Compound  Symmetry  Functional  net magnetic moment μ [Bohr magnetons per atom]
tetragonal Be2TeSe  P4_12_12, no. 92  r²SCAN+rVV10  0.00